Calculated properties

GGA-PBEsol predicts that HfNbMo2N4 (hafnium niobium molybdenum nitride) [P2/m, #10] has a Debye temperature from elastic constants of 655.1 K. PBEsol+D3(BJ) predicts that intermetallic BaCa2Bi2 [P-3m1, #164] has a Debye temperature from elastic constants of 170.3 K. PET-MAD-S 1.6 (machine-learned potential) predicts that Fr2Na3Cl5 [C2/m] has a Debye temperature from elastic constants of 157.8 K. HSE gives BaMgPdCd [R3m] a Debye temperature from elastic constants of 170.9 K. MACE-MPA-0 (machine-learned potential) gives MgMn2O3 [Immm] (remark: not the ground state) a Debye temperature from elastic constants of 578.7 K. DFT-LDA gives Al2In2AsBi3 [Pmm2] a Debye temperature from elastic constants of 199.2 K. GGA-PBEsol gives CaP4 (calcium phosphide) [P21/c, #14] a Debye temperature from elastic constants of 357.4 K. GGA-PBEsol gives Hf2MgN (hafnium magnesium nitride) [Cmcm, #63] a Debye temperature from elastic constants of 339.9 K.